Formula	System	Method	Remark	ΔE per adsorbed HCl with respect to the clean film (negative when adsorption is favored) [eV]
unsupported 6-cation-layer (100) slab cleaved from ferroelectric o-ZrO2 (Pca21)	polar axis [001], HCl-covered surfaces (2 HCl/26 Å² each)	r2SCAN+rVV10	not checked against measurements; the bare film is only metastable	-1.494